Simulation summary

Compound, Symmetry, Method, Mean interband ε2 from 800 to 2500 nm
monoclinic La4Pd5Au2, No. 10, DFT-r2SCAN, 31